DFT results

K8O6Pu (R-3); r2SCAN+rVV10; formation energy: -1.75 eV/atom
Br3CrFr (C2/m); r2SCAN+SOC; magnetic anisotropy constant: 0.17 MJ/m³; magnetic anisotropy energy: 0.17 meV per magnetic atom